hybrid DFT (HSE06) gives the (100) surface of Cs2NiCl5 (space group I4mm) (7.2 Å film) a net magnetic moment μ of 0.12 μB/atom.

DFT (LDA) gives the (110) facet of intermetallic TiFeCoGa (space group F-43m, no. 216) (slab thickness = 8.1 Å) a net magnetic moment μ of 0.00 μB/atom.

hybrid DFT (HSE06) predicts that the (10-10) surface of AgMnSe2 (space group P-3m1) (13.0 Å film) has a net magnetic moment μ of 1.00 μB/atom.

hybrid DFT (HSE06) predicts that FePt3Ga (space group C2/c) has a net magnetic moment μ of 0.84 μB/atom.

HISS predicts that the (110) surface of Co3CuAl2 (space group P4mm) (7.9 Å film) has a net magnetic moment μ of 0.86 μB/atom.

DFT (PBEsol) predicts that the (100) facet of uranium copper carbide (UCuC2) (space group P4/nmm, no. 129) (slab thickness = 5.2 Å) has a net magnetic moment μ of 0.39 μB/atom.

DFT (r2SCAN) gives the (100) facet of intermetallic FeRh2Co (space group I-4m2, no. 119) (slab thickness = 7.3 Å) a net magnetic moment μ of 1.70 μB/atom.

hybrid DFT (HSE06) predicts that intermetallic Mg2TiAu3 (space group P4/mmm, no. 123) has a net magnetic moment μ of 0.20 μB/atom.

DFT (r2SCAN) predicts that zinc rhodium fluoride (ZnRhF6) (space group R-3, no. 148) has a net magnetic moment μ of 0.12 μB/atom.

HSE06+D3(BJ) gives niobium vanadium sulfide (NbV2S6) (space group Cm, no. 8) a net magnetic moment μ of 0.33 μB/atom.

DFT (PBEsol) gives intermetallic Fe3Ir (space group Pmmn, no. 59) (remark: doubtful) a net magnetic moment μ of 0.01 μB/atom.

hybrid DFT (HSE06) predicts that the (010) facet of intermetallic Pd3NiZn2 (space group Cmmm, no. 65) (slab thickness = 19.0 Å) has a net magnetic moment μ of 0.18 μB/atom.

mBEEF predicts that Yb2GdIn3 (space group P-3m1) (remark: 4f moments left out) has a net magnetic moment μ of 1.23 μB/atom.

DFT (r2SCAN) gives the (001) surface of Np2Se5 (space group P42/nmc) (15.5 Å film) (remark: doubtful: the k-mesh, or the interpolation on it, may be too coarse) a net magnetic moment μ of 0.97 μB/atom.

sX-LDA gives KGeVCl6 (space group P312) a net magnetic moment μ of 0.22 μB/atom.

r²SCAN+rVV10 predicts that the (110) facet of intermetallic IrCo2Al (space group P4/mmm, no. 123) (slab thickness = 9.2 Å) has a net magnetic moment μ of 1.02 μB/atom.

N12 predicts that intermetallic Ti4Ag5Au (space group Amm2, no. 38) has a net magnetic moment μ of 0.11 μB/atom.

r²SCAN+D3(BJ) gives the (010) surface of La2ZnIrO6 (space group P21/c) (8.6 Å film) a net magnetic moment μ of 0.10 μB/atom.

rVV10 predicts that an isolated sheet of hafnium zirconium vanadium selenide (Hf2ZrV2Se10) (space group C2/m, no. 12) (thickness of 2 layers) has a net magnetic moment μ of 0.15 μB/atom.

hybrid DFT (HSE06) predicts that cesium copper fluoride (CsCuF3) (space group P4/mbm, no. 127) has a net magnetic moment μ of 0.20 μB/atom.

DFT (r2SCAN) predicts that the (110) facet of intermetallic Ti3FeIr2 (space group P4/mmm, no. 123) (slab thickness = 8.2 Å) (remark: doubtful) has a net magnetic moment μ of 0.20 μB/atom.

hybrid DFT (HSE06) predicts that a (100) thin film of intermetallic FePt2Ni (approx. thickness 9 Å, Ru instead of the outermost Fe) has a net magnetic moment μ of 1.21 μB/atom.

hybrid DFT (HSE06) predicts that a (010) thin film of intermetallic Ti4In (film thickness ca. 8 Å, Miller indices {001} in the underlying tetragonal lattice, Al substitution at the outermost In positions) has a net magnetic moment μ of 0.48 μB/atom.

optB86b-vdW+SOC gives the (0001) surface of Ni3Fe (space group P63/mmc) (4.0 Å film) (remark: doubtful) a net magnetic moment μ of 1.16 μB/atom.

DFT (PBEsol) gives intermetallic CrRu5Al4 (space group P4/mmm, no. 123) a net magnetic moment μ of 0.10 μB/atom.

PBEsol+SOC predicts that the (10-10) facet of barium chromium sulfide (BaCrS3) (space group P63/mmc, no. 194) (slab thickness = 5.7 Å) has a net magnetic moment μ of 0.36 μB/atom.

DFT (PBEsol) predicts that the (100) facet of europium iron oxide (EuFeO3) (space group Pnma, no. 62) (slab thickness = 10.7 Å) (remark: not the ground state) has a net magnetic moment μ of 1.95 μB/atom.

r²SCAN+rVV10 gives CoRu3Ni3 (space group Imm2) a net magnetic moment μ of 0.63 μB/atom.

hybrid DFT (HSE06) predicts that a (001) thin film of intermetallic MoIr2 (film thickness ca. 11 Å, {0001} surface in the underlying hexagonal setting, Co substitution at the outermost Ir positions) has a net magnetic moment μ of 0.47 μB/atom.

r²SCAN+rVV10 gives the (100) surface of FePt2Ni6 (space group C2/m) (7.7 Å film) a net magnetic moment μ of 0.98 μB/atom.

DFT (r2SCAN) predicts that chromium palladium phosphide (CrPdP) (space group P-62m, no. 189) has a net magnetic moment μ of 1.06 μB/atom.

DFT (r2SCAN) gives intermetallic Ru3Co4Cu (space group Cm, no. 8) a net magnetic moment μ of 0.94 μB/atom.